- free-standing wurtzite (P6_3mc) ZnO(10-10) slab with 6 cation layers, 2×1 supercell, 2 NH3 adsorbed on each surface per 34 Å² cell: r²SCAN+rVV10 (remark: not checked against measurements) surface stress f along the 6.46 Å cell axis (f > 0 for tension) 0.33 N/m, surface stress perpendicular to the 6.46 Å cell edge (tensile positive) 0.58 N/m, absolute off-diagonal component of the surface stress tensor, with one axis along the 6.46 Å cell edge 0.12 N/m